Calculated properties

RPBE on rescaled r2SCAN geometries gives a freestanding [110]-oriented nanowire, 1.18 nm in diameter, of OsSi (space group Pm$\bar{3}$m) (36 atoms per repeat, as Os18Si18, 300 K, current along the wire) (remark: not checked against measurements; functionals differ widely on its moments; its moments gain little, and may vanish with more k-points) a ballistic conductance G$_{b}$ with E$_{F}$ shifted by -0.2 eV of 7.35 G₀, a ballistic conductance G$_{b}$ with E$_{F}$ shifted by -0.1 eV of 9.37 G₀, a ballistic conductance G$_{b}$ with E$_{F}$ shifted by +0.1 eV of 7.83 G₀ and a ballistic conductance G$_{b}$ with E$_{F}$ shifted by +0.2 eV of 5.97 G₀.